Computed values

ωB97X-D3(BJ) predicts that gaseous Te(SiH3) (name: (silyl)tellurium) has a Te-Si internuclear distance of 2.463 Å.
PBE0-D3(BJ) predicts that gaseous Te(SiMe3)Cl has a central-atom-to-ligand Te-Si distance of 2.529 Å, a central-atom-to-ligand Te-Cl distance of 2.355 Å, a q(Te) of the central atom, IAO of 0.14 e and a Bader charge of the central Te atom of -0.08 e.